DFT results

1. ZnCd3Ge2Pb2As8 (C2): AM05 (remark: doubtful: it includes the strain energy of another functional's geometry) mixing enthalpy with respect to I-42m Zn2GePbAs4 and I-42m Cd2GePbAs4 3.299 meV/atom